Calculated properties

Q: What does r²SCAN+rVV10 give for Zn2Sn4As5 (zinc tin arsenide) (P-3m1)?
A: The current spin polarisation (positive for majority spin) is 0.0 %, the root-mean-square band velocity at EF is 8.46 10⁵ m/s, the smallest principal plasma frequency is 4.22 eV, the ρ0λ is 17.4 10⁻¹⁶ Ω m², the ρλ along the best axis is 15.9 10⁻¹⁶ Ω m² and the resistivity–mean free path product along the least favorable axis is 21.8 10⁻¹⁶ Ω m².

Q: What does r2SCAN give for the Li-Mg-In compound LiMgIn2 (I4/mmm)?
A: The density is 5.06 g/cm^3, the energy above the convex hull of competing phases is 13 meV per atom, the cohesive energy Ec is 2.27 eV per atom and the electronic DOS g(EF) is 0.31 per eV per atom.

Q: What does isotropic Eliashberg theory in PBEsol give for ordered Zr0.5Ti0.5Al3 (Fm-3m)?
A: The isotropic Eliashberg Tc is 0.2 K.

Task: estimate the PBEsol, fully quasi-harmonic result for Ba2ZnWO6 (Fm-3m).
Answer: mean linear thermal expansion coefficient at 300 K (full QHA, PBEsol) 12.7 ppm/K

Task: estimate the r2SCAN result for GaRaBO4 (I-4).
Answer: total magnetic moment per atom 0.00 μB per atom

Task: estimate the self-consistent phonons (a learned potential corrected by r²SCAN, on DFT's structure as the potential relaxed it when warm) result for Cu2InGaO4 (copper indium gallium oxide) (R-3m) (temperature: 300).
Answer: lowest static phonon frequency in the supercell at 300 K (SCPH, r2SCAN-corrected potential) 26 cm-1, static frequency of the softest cell-doubling mode at 300 K (SCPH, r2SCAN-corrected potential) 26 cm-1, static frequency of the lowest Γ-point optical phonon at 300 K from SCPH with an r2SCAN-corrected potential 42 cm-1, lowest optical ω_static(Γ), if polar (SCPH, 300 K, r2SCAN-corrected MLP) 42 cm-1, anharmonicity score σ^A at 300 K from SCPH using an r2SCAN-corrected MLIP 0.23 and volume at 300 K from SCPH with an r2SCAN-corrected machine-learned potential 12.38 Å³/atom

Task: estimate the r2SCAN result for Ba3VPt4 (I-43m) (wavelength: 633, thickness: 10).
Answer: C* value in CIELAB colour space 2, solar absorptance of a flat surface 60 %, light transmittance τv of a layer of thickness 10 nm under daylight illumination 25 %, width of the photon-energy interval showing hyperbolic behaviour 0.00 eV and reflectivity difference ΔR between polarisations at λ = 633 nm 1 points

Q: What does linear response in PBEsol give for NaZnSb (sodium zinc antimonide) (P4/nmm)?
A: The electron-phonon interaction constant λ is 0.97.

Q: What does time-dependent LDA give for LiMgCl3 (lithium magnesium chloride) (R3)?
A: The main peak position of the TDDFT energy-loss function is 19.9 eV.

Q: What does HSE06 give for CaBi2TiO6 (calcium bismuth titanium oxide) (R3)?
A: The calculated direct band gap is 4.27 eV, the density is 7.03 g/cm^3 and the energy above the convex hull of competing phases is 68 meV per atom.

Q: What does r²SCAN+rVV10 give for K3Be2F7 (potassium beryllium fluoride) (P21212) (no spin)?
A: The density is 2.52 g/cm^3 and the cohesive energy Ec is 4.73 eV per atom.

Q: What does r2SCAN give for the Ta-W-Re-Ru compound Ta3W5ReRu (P4mm)?
A: The V/N is 16.1 Å³/atom.

Q: What does phonons alone in PBEsol, at 300 K give for rock-salt HfN (Fm-3m)?
A: The 300 K mean free path of conduction electrons is 6.1 nm.

Q: What does r2SCAN give for Bi2Pt3Se6 (bismuth platinum selenide) (P3m1)?
A: The V/N is 25.4 Å³/atom.

Task: estimate the PBEsol result for the Li-Hg compound LiHg3 (Pm-3m).
Answer: logarithmically averaged phonon energy ħω_log 5.0 meV, clean-limit London penetration depth 34 nm, intrinsic coherence length ξ0 330 nm, relative spread of the superconducting gap Δk across the Fermi surface 36 % and λ × mean-squared phonon energy 70 meV²

Task: estimate the PBEsol result for Nb6CuGe (Pm-3).
Answer: logarithmically averaged phonon energy ħω_log 10.4 meV, clean-limit London penetration depth 104 nm, intrinsic coherence length ξ0 3 nm, relative spread of the superconducting gap Δk across the Fermi surface 37 % and λ × mean-squared phonon energy 489 meV²